{"formula": "defect chalcopyrite CdIn2Se4", "sg": "I-4, no. 82", "case": "neutral In-on-Cd antisite (In_Cd), pure-element reservoirs, 35-atom supercell", "xc": "r2SCAN+D4", "remark": "doubtful: it includes the strain energy of another functional's geometry", "formation enthalpy [eV]": 0.91}